DFT results

| crystal | space group | theory | result |
|---|---|---|---|
| tetragonal Y<sub>2</sub>HfAl<sub>9</sub> | P4/mmm | r2SCAN | PDOS(E<sub>F</sub>) of yttrium 4d orbitals per eV per atom of Y 0.31; PDOS(E<sub>F</sub>) of hafnium 5d orbitals per eV per atom of Hf 0.46; PDOS(E<sub>F</sub>) of aluminum 3p orbitals per eV per atom of Al 0.14 |
| hexagonal V<sub>4</sub>InSnC<sub>2</sub> | P-6m2 | r2SCAN | PDOS(E<sub>F</sub>) of vanadium 3d orbitals per eV per atom of V 1.13; PDOS(E<sub>F</sub>) of indium 5s orbitals per eV per atom of In 0.033; PDOS(E<sub>F</sub>) of indium 5p orbitals per eV per atom of In 0.17; PDOS(E<sub>F</sub>) of tin 5s orbitals per eV per atom of Sn 0.069; PDOS(E<sub>F</sub>) of tin 5p orbitals per eV per atom of Sn 0.20; PDOS(E<sub>F</sub>) of carbon 2p orbitals per eV per atom of C 0.080 |
| tetragonal ScRhIn<sub>2</sub> | I4/mmm | r2SCAN | PDOS(E<sub>F</sub>) of scandium 3d orbitals per eV per atom of Sc 0.60; PDOS(E<sub>F</sub>) of rhodium 4d orbitals per eV per atom of Rh 0.32; PDOS(E<sub>F</sub>) of indium 5s orbitals per eV per atom of In 0.057; PDOS(E<sub>F</sub>) of indium 5p orbitals per eV per atom of In 0.33 |
| Sc6Ga2ON | Fm-3m | r2SCAN | PDOS(E<sub>F</sub>) of scandium 3d orbitals per eV per atom of Sc 0.83; PDOS(E<sub>F</sub>) of gallium 4s orbitals per eV per atom of Ga 0.00; PDOS(E<sub>F</sub>) of gallium 4p orbitals per eV per atom of Ga 0.009; PDOS(E<sub>F</sub>) of oxygen 2p orbitals per eV per atom of O 0.033; PDOS(E<sub>F</sub>) of nitrogen 2p orbitals per eV per atom of N 0.019 |
| orthorhombic Mg<sub>5</sub>Al<sub>2</sub> | Ibam | r2SCAN | PDOS(E<sub>F</sub>) of aluminum 3p orbitals per eV per atom of Al 0.65 |
| monoclinic CoRh<sub>3</sub>Sb<sub>4</sub> | Pm | r2SCAN | PDOS(E<sub>F</sub>) of cobalt 3d orbitals per eV per atom of Co 0.62; PDOS(E<sub>F</sub>) of rhodium 4d orbitals per eV per atom of Rh 0.40; PDOS(E<sub>F</sub>) of antimony 5s orbitals per eV per atom of Sb 0.036; PDOS(E<sub>F</sub>) of antimony 5p orbitals per eV per atom of Sb 0.26 |
| hexagonal Ta<sub>2</sub>ZnAl<sub>3</sub> | P6<sub>3</sub>/mmc | r2SCAN | PDOS(E<sub>F</sub>) of tantalum 5d orbitals per eV per atom of Ta 0.62; PDOS(E<sub>F</sub>) of zinc 3d orbitals per eV per atom of Zn 0.010; PDOS(E<sub>F</sub>) of aluminum 3p orbitals per eV per atom of Al 0.11 |
| Mn2Pd8Te | C2/m | r2SCAN | PDOS(E<sub>F</sub>) of manganese 3d orbitals per eV per atom of Mn 0.15; PDOS(E<sub>F</sub>) of palladium 4d orbitals per eV per atom of Pd 0.33; PDOS(E<sub>F</sub>) of tellurium 5s orbitals per eV per atom of Te 0.095; PDOS(E<sub>F</sub>) of tellurium 5p orbitals per eV per atom of Te 0.60 |
| Mg14NbZn | Amm2 | r2SCAN | PDOS(E<sub>F</sub>) of niobium 4d orbitals per eV per atom of Nb 1.16; PDOS(E<sub>F</sub>) of zinc 3d orbitals per eV per atom of Zn 0.006 |
| rhombohedral ScPd<sub>6</sub>In<sub>8</sub> | R-3 | r2SCAN | PDOS(E<sub>F</sub>) of scandium 3d orbitals per eV per atom of Sc 0.37; PDOS(E<sub>F</sub>) of palladium 4d orbitals per eV per atom of Pd 0.14; PDOS(E<sub>F</sub>) of indium 5s orbitals per eV per atom of In 0.052; PDOS(E<sub>F</sub>) of indium 5p orbitals per eV per atom of In 0.26 |
| antiperovskite Sr<sub>3</sub>PbO | - | r²SCAN+rVV10 | PDOS(E<sub>F</sub>) of strontium 4d orbitals per eV per atom of Sr 0.003; PDOS(E<sub>F</sub>) of lead 6s orbitals per eV per atom of Pb 0.00; PDOS(E<sub>F</sub>) of lead 6p orbitals per eV per atom of Pb 0.004; PDOS(E<sub>F</sub>) of oxygen 2p orbitals per eV per atom of O 0.00 |
| Mg2Ni21B6 | Fm-3m | r2SCAN | PDOS(E<sub>F</sub>) of nickel 3d orbitals per eV per atom of Ni 0.69; PDOS(E<sub>F</sub>) of boron 2p orbitals per eV per atom of B 0.15 |
| monoclinic Y<sub>5</sub>NbN<sub>6</sub> | C2/m | r2SCAN | PDOS(E<sub>F</sub>) of yttrium 4d orbitals per eV per atom of Y 0.23; PDOS(E<sub>F</sub>) of niobium 4d orbitals per eV per atom of Nb 0.94; PDOS(E<sub>F</sub>) of nitrogen 2p orbitals per eV per atom of N 0.094 |
| orthorhombic CaFe<sub>2</sub>B<sub>6</sub> | Immm | r2SCAN | PDOS(E<sub>F</sub>) of calcium 3d orbitals per eV per atom of Ca 0.10; PDOS(E<sub>F</sub>) of iron 3d orbitals per eV per atom of Fe 0.43; PDOS(E<sub>F</sub>) of boron 2p orbitals per eV per atom of B 0.088 |
| hexagonal Sc<sub>5</sub>Mg<sub>4</sub> | P6<sub>3</sub>/mcm | r2SCAN | PDOS(E<sub>F</sub>) of scandium 3d orbitals per eV per atom of Sc 1.38 |
| orthorhombic Sr<sub>2</sub>RhPdZn | Imm2 | r2SCAN | PDOS(E<sub>F</sub>) of strontium 4d orbitals per eV per atom of Sr 0.30; PDOS(E<sub>F</sub>) of rhodium 4d orbitals per eV per atom of Rh 0.35; PDOS(E<sub>F</sub>) of palladium 4d orbitals per eV per atom of Pd 0.099; PDOS(E<sub>F</sub>) of zinc 3d orbitals per eV per atom of Zn 0.009 |
| TiSe2 | P-3c1 | r²SCAN+rVV10 | PDOS(E<sub>F</sub>) of titanium 3d orbitals per eV per atom of Ti 0.14; PDOS(E<sub>F</sub>) of selenium 4p orbitals per eV per atom of Se 0.050 |
| tetragonal Cu<sub>3</sub>SiO<sub>4</sub> | I-42m | r2SCAN | PDOS(E<sub>F</sub>) of copper 3d orbitals per eV per atom of Cu 1.26; PDOS(E<sub>F</sub>) of silicon 3p orbitals per eV per atom of Si 0.031; PDOS(E<sub>F</sub>) of oxygen 2p orbitals per eV per atom of O 0.25 |
| tetragonal Ca<sub>2</sub>MgAsN | P4/mmm | r2SCAN | PDOS(E<sub>F</sub>) of calcium 3d orbitals per eV per atom of Ca 0.002; PDOS(E<sub>F</sub>) of arsenic 4s orbitals per eV per atom of As 0.00; PDOS(E<sub>F</sub>) of arsenic 4p orbitals per eV per atom of As 0.018; PDOS(E<sub>F</sub>) of nitrogen 2p orbitals per eV per atom of N 0.001 |
| tetragonal EuPtAl<sub>2</sub>Ge | I4mm | r2SCAN | PDOS(E<sub>F</sub>) of europium 5d orbitals per eV per atom of Eu 0.42; PDOS(E<sub>F</sub>) of europium 4f orbitals per eV per atom of Eu 1.00; PDOS(E<sub>F</sub>) of platinum 5d orbitals per eV per atom of Pt 0.18; PDOS(E<sub>F</sub>) of aluminum 3p orbitals per eV per atom of Al 0.24; PDOS(E<sub>F</sub>) of germanium 4s orbitals per eV per atom of Ge 0.017; PDOS(E<sub>F</sub>) of germanium 4p orbitals per eV per atom of Ge 0.31 |
| monoclinic BaNiIn | P2<sub>1</sub>/m | r²SCAN+rVV10 | PDOS(E<sub>F</sub>) of barium 5d orbitals per eV per atom of Ba 0.43; PDOS(E<sub>F</sub>) of nickel 3d orbitals per eV per atom of Ni 0.73; PDOS(E<sub>F</sub>) of indium 5s orbitals per eV per atom of In 0.036; PDOS(E<sub>F</sub>) of indium 5p orbitals per eV per atom of In 0.55 |
| Ti3Se4 | P63/m | r2SCAN | PDOS(E<sub>F</sub>) of titanium 3d orbitals per eV per atom of Ti 0.79; PDOS(E<sub>F</sub>) of selenium 4p orbitals per eV per atom of Se 0.052 |
| IrInGa2 | Cmcm | r2SCAN | PDOS(E<sub>F</sub>) of iridium 5d orbitals per eV per atom of Ir 0.31; PDOS(E<sub>F</sub>) of indium 5s orbitals per eV per atom of In 0.067; PDOS(E<sub>F</sub>) of indium 5p orbitals per eV per atom of In 0.13; PDOS(E<sub>F</sub>) of gallium 4s orbitals per eV per atom of Ga 0.032; PDOS(E<sub>F</sub>) of gallium 4p orbitals per eV per atom of Ga 0.27 |
| orthorhombic YPd<sub>5</sub>Sn<sub>2</sub> | Immm | r2SCAN | PDOS(E<sub>F</sub>) of yttrium 4d orbitals per eV per atom of Y 0.29; PDOS(E<sub>F</sub>) of palladium 4d orbitals per eV per atom of Pd 0.23; PDOS(E<sub>F</sub>) of tin 5s orbitals per eV per atom of Sn 0.058; PDOS(E<sub>F</sub>) of tin 5p orbitals per eV per atom of Sn 0.57 |
| monoclinic Ni<sub>4</sub>IrCu<sub>3</sub> | P2/c | r2SCAN | PDOS(E<sub>F</sub>) of nickel 3d orbitals per eV per atom of Ni 1.08; PDOS(E<sub>F</sub>) of iridium 5d orbitals per eV per atom of Ir 1.00; PDOS(E<sub>F</sub>) of copper 3d orbitals per eV per atom of Cu 0.21 |
| monoclinic Nb<sub>2</sub>Te<sub>2</sub>S | P2<sub>1</sub>/m | r2SCAN | PDOS(E<sub>F</sub>) of niobium 4d orbitals per eV per atom of Nb 0.66; PDOS(E<sub>F</sub>) of tellurium 5s orbitals per eV per atom of Te 0.005; PDOS(E<sub>F</sub>) of tellurium 5p orbitals per eV per atom of Te 0.16; PDOS(E<sub>F</sub>) of sulfur 3p orbitals per eV per atom of S 0.14 |
| Ba2PdP2 | C2/m | r²SCAN+rVV10 | PDOS(E<sub>F</sub>) of barium 5d orbitals per eV per atom of Ba 0.27; PDOS(E<sub>F</sub>) of palladium 4d orbitals per eV per atom of Pd 0.56; PDOS(E<sub>F</sub>) of phosphorus 3p orbitals per eV per atom of P 0.63 |
| Y2VRu3 | P63/mmc | r2SCAN | PDOS(E<sub>F</sub>) of yttrium 4d orbitals per eV per atom of Y 0.25; PDOS(E<sub>F</sub>) of vanadium 3d orbitals per eV per atom of V 0.53; PDOS(E<sub>F</sub>) of ruthenium 4d orbitals per eV per atom of Ru 0.83 |
| Zr3NiO | Cmcm | r2SCAN | PDOS(E<sub>F</sub>) of zirconium 4d orbitals per eV per atom of Zr 0.75; PDOS(E<sub>F</sub>) of nickel 3d orbitals per eV per atom of Ni 0.48; PDOS(E<sub>F</sub>) of oxygen 2p orbitals per eV per atom of O 0.042 |
| tetragonal NbCuGa<sub>2</sub> | P4/mmm | r2SCAN | PDOS(E<sub>F</sub>) of niobium 4d orbitals per eV per atom of Nb 0.51; PDOS(E<sub>F</sub>) of copper 3d orbitals per eV per atom of Cu 0.066; PDOS(E<sub>F</sub>) of gallium 4s orbitals per eV per atom of Ga 0.014; PDOS(E<sub>F</sub>) of gallium 4p orbitals per eV per atom of Ga 0.085 |
| rhombohedral GdI | R-3m | r²SCAN+rVV10 | PDOS(E<sub>F</sub>) of gadolinium 5d orbitals per eV per atom of Gd 0.27; PDOS(E<sub>F</sub>) of gadolinium 4f orbitals per eV per atom of Gd 0.052; PDOS(E<sub>F</sub>) of iodine 5p orbitals per eV per atom of I 0.026 |
| RuCuSb6 | C2/m | r²SCAN+rVV10 | PDOS(E<sub>F</sub>) of ruthenium 4d orbitals per eV per atom of Ru 0.53; PDOS(E<sub>F</sub>) of copper 3d orbitals per eV per atom of Cu 0.22; PDOS(E<sub>F</sub>) of antimony 5s orbitals per eV per atom of Sb 0.054; PDOS(E<sub>F</sub>) of antimony 5p orbitals per eV per atom of Sb 0.29 |